Simulation summary

We ran DFT (r2SCAN) on CdMnAl4Se8 (No. 81) and found that its volume is 25.6 Å³ per atom.
When Ba6Ca7 (R-3m) is calculated with DFT (PBEsol), the volume is 50.6 Å³ per atom.
When ThTaN3 (Pm-3m) is calculated with r2SCAN+rVV10, the volume is 13.2 Å³ per atom.
We ran hybrid DFT (HSE06) on CeTh3O8 (No. 166) and found that its volume is 14.1 Å³ per atom.